Calculated properties

MnP-type NiSi [Pnma], (011) surface by the study of adsorption in the RPA (on RPBE's orbitals and structures) -> E<sub>top</sub> − E<sub>other</sub> for CO (RPA, most favorable other site) -0.34 eV, random-phase approximation (RPA) energy of atop-bound H minus that at its lowest-energy alternative site -0.67 eV
ScAsO<sub>3</sub> [R3c], (11-23) slab by DFT-r2SCAN (remark: perhaps lowered by a distortion) -> surface formation energy 0.19 J m⁻²